Calculations on an O atom (bonded to 2 Ga and 2 Zn; 3.61 Å from the defect) at an O vacancy (charge +2; the missing O was bonded to 3 Ga; nearest metals Ga at 2.0 Å, Ga at 2.2 Å, Ga at 2.2 Å, Ga at 3.1 Å and Ga at 3.6 Å) in gallium zinc oxide (amorphous, 5 Ga per 1 Zn) with LAK on r2SCAN geometries (remark: such values missed their lab check; a learned potential made the glass) yield an electric quadrupole coupling constant C_Q of the O-17 nucleus of -2.54 MHz.
Calculations on an O atom (bonded to 4 In; 3.90 Å from the defect) at an O vacancy (charge 0; the missing O was bonded to 3 In; nearest metals In at 1.7 Å, In at 1.8 Å, In at 2.1 Å, In at 3.5 Å and In at 3.8 Å) in indium zinc oxide (amorphous, 5 In per 1 Zn) with HSE06 on r2SCAN geometries (remark: such values missed their lab check; a learned potential made the glass; it may ionize in a larger cell; the sign means little, as η is near 1) yield an electric quadrupole coupling constant C_Q of the O-17 nucleus of -2.32 MHz.
Calculations on an O atom (bonded to 4 In at 2.10 to 2.29 Å) in indium gallium oxide (amorphous, 1 In per 2 Ga) (defect-free, quenched sample 5) with DFT-r2SCAN (remark: such values missed their lab check; a learned potential made the glass) yield an electric quadrupole coupling constant C_Q of the O-17 nucleus of -3.09 MHz and an EFG asymmetry parameter η of 0.35.
Calculations on an O atom (bonded to 2 In and 1 Ga; 2.99 Å from the defect) at an O vacancy holding one H (charge +1; as H on metal; the missing O was bonded to 3 In; nearest metals In at 2.2 Å, In at 2.5 Å, In at 2.6 Å, In at 2.8 Å and Ga at 3.0 Å) in indium gallium oxide (amorphous, 3 In per 1 Ga) with HSE06 on r2SCAN geometries (remark: such values missed their lab check; a learned potential made the glass) yield an electric quadrupole coupling constant C_Q of the O-17 nucleus of 4.90 MHz.
With DFT-r2SCAN, we obtain for an O atom (bonded to 1 In, 1 Ga and 2 Zn at 1.87 to 2.37 Å) in melt-quenched amorphous InGaZnO4 (quench rate 3 K/ps) (defect-free, quenched sample 6) (remark: such values missed their lab check; a learned potential made the glass) an electric quadrupole coupling constant C_Q of the O-17 nucleus of 2.91 MHz and an EFG asymmetry parameter η of 0.43.
Calculations on an O atom (of a hydroxyl; neighbours In at 2.21 Å (which has 6 O), In at 2.23 Å (6 O), In at 2.29 Å (6 O); H at 0.972 Å; 0.97 Å from the defect) at interstitial H (charge +1; as a hydroxyl; nearest metals In at 2.6 Å, In at 2.6 Å, In at 2.6 Å, Ga at 2.7 Å and In at 2.8 Å) in amorphous InGaZnO_x (In/Ga/Zn molar ratio 3/1/1) with LAK on r2SCAN geometries (remark: such values missed their lab check; a learned potential made the glass; includes a lasting rearrangement of the glass) yield an electric quadrupole coupling constant C_Q of the O-17 nucleus of -6.66 MHz and an EFG asymmetry parameter η of 0.56.
With DFT-r2SCAN, we obtain for an O atom (bonded to 3 In at 2.06 to 2.12 Å) (the lower in coupling of 2 such) in amorphous InGaZnO_x (In/Ga/Zn molar ratio 10/1/1) (defect-free, quenched sample 6) (remark: such values missed their lab check; a learned potential made the glass) an electric quadrupole coupling constant C_Q of the O-17 nucleus of 4.38 MHz and an EFG asymmetry parameter η of 0.19.
With LAK on r2SCAN geometries, we obtain for an O atom (bonded to 1 In and 2 Ga; 2.78 Å from the defect) at interstitial H (charge +1; as a hydroxyl; nearest metals Ga at 2.4 Å, Ga at 2.5 Å, Ga at 2.5 Å, Zn at 2.6 Å and In at 3.1 Å) in amorphous In-Ga-Zn oxide (In:Ga:Zn = 1:3:2) (remark: such values missed their lab check; a learned potential made the glass) an electric quadrupole coupling constant C_Q of the O-17 nucleus of 4.33 MHz.
Calculations on an O atom (bonded to 3 Ga; 2.12 Å from the defect) at an O vacancy (charge +2; the missing O was bonded to 2 Ga and 1 Zn; nearest metals Ga at 2.0 Å, Ga at 2.1 Å, Zn at 2.5 Å, Ga at 3.3 Å and Ga at 3.4 Å) in gallium zinc oxide (amorphous, 1 Ga per 1 Zn) with HSE06 on r2SCAN geometries (remark: such values missed their lab check; a learned potential made the glass) yield an electric quadrupole coupling constant C_Q of the O-17 nucleus of 6.02 MHz.
With HSE06 on r2SCAN geometries, we obtain for an O atom (bonded to 3 Ga at 1.81 to 1.98 Å) in non-crystalline Ga2O3 (defect-free, quenched sample 5) (remark: such values missed their lab check; a learned potential made the glass) an electric quadrupole coupling constant C_Q of the O-17 nucleus of 5.97 MHz.
Calculations on an O atom (bonded to 4 In; 3.68 Å from the defect) at interstitial H (charge +1; as a hydroxyl; nearest metals In at 2.4 Å, In at 2.6 Å, In at 2.7 Å, In at 2.9 Å and In at 3.0 Å) in non-crystalline In2O3 with LAK on r2SCAN geometries (remark: such values missed their lab check; a learned potential made the glass) yield an electric quadrupole coupling constant C_Q of the O-17 nucleus of -3.20 MHz.
With DFT-r2SCAN, we obtain for an O atom (bonded to 2 In and 2 Ga at 1.84 to 2.53 Å) in indium gallium oxide (amorphous, 1 In per 1 Ga) (defect-free, quenched sample 7) (remark: such values missed their lab check; a learned potential made the glass) an electric quadrupole coupling constant C_Q of the O-17 nucleus of -3.67 MHz and an EFG asymmetry parameter η of 0.68.
With LAK on r2SCAN geometries, we obtain for an O atom (bonded to 2 In and 2 Zn; 3.25 Å from the defect) at interstitial H (charge +1; as a hydroxyl; nearest metals Zn at 2.3 Å, In at 2.5 Å, In at 2.6 Å, In at 2.8 Å and In at 2.9 Å) in indium zinc oxide (amorphous, 1 In per 2 Zn) (remark: such values missed their lab check; a learned potential made the glass) an electric quadrupole coupling constant C_Q of the O-17 nucleus of 0.83 MHz.
With DFT-r2SCAN, we obtain for an O atom (bonded to 4 In; 3.78 Å from the defect) at an O vacancy holding one H (charge -1; as H on metal; the missing O was bonded to 1 In and 2 Zn; nearest metals Zn at 1.2 Å, In at 1.8 Å, Zn at 2.0 Å, Zn at 3.2 Å and Zn at 3.3 Å) in amorphous In-Ga-Zn oxide (In:Ga:Zn = 2:1:3) (remark: such values missed their lab check; a learned potential made the glass; it may ionize in a larger cell; metals trap two of the electrons, and in HSE06 such forms are almost never as stable as charge +1) an electric quadrupole coupling constant C_Q of the O-17 nucleus of -3.24 MHz and an EFG asymmetry parameter η of 0.55.
Calculations on an O atom (neighbours Ga at 1.84 Å (which has 4 O), Ga at 1.89 Å (3 O), In at 2.48 Å (6 O); 2.78 Å from the defect) at interstitial H (charge -1; as H on metal; nearest metals Ga at 1.6 Å, Ga at 2.9 Å, In at 3.4 Å, In at 3.4 Å and Ga at 3.5 Å) in indium gallium oxide (amorphous, 1 In per 5 Ga) with HSE06 on r2SCAN geometries (remark: such values missed their lab check; a learned potential made the glass; usually not the lowest form at this charge) yield an electric quadrupole coupling constant C_Q of the O-17 nucleus of 5.49 MHz and an EFG asymmetry parameter η of 0.36.
With LAK on r2SCAN geometries, we obtain for an O atom (of a hydroxyl; neighbours Ga at 1.92 Å (which has 4 O), Zn at 2.04 Å (4 O), Zn at 2.43 Å (5 O); H at 0.992 Å; 0.99 Å from the defect) at interstitial H (charge -1; as a hydroxyl; nearest metals Zn at 2.3 Å, Ga at 2.4 Å, Ga at 2.5 Å, Ga at 2.7 Å and Ga at 2.8 Å) in gallium zinc oxide (amorphous, 2 Ga per 1 Zn) (remark: such values missed their lab check; a learned potential made the glass; metals trap two of the electrons; includes a lasting rearrangement of the glass) an electric quadrupole coupling constant C_Q of the O-17 nucleus of 5.81 MHz and an EFG asymmetry parameter η of 0.52.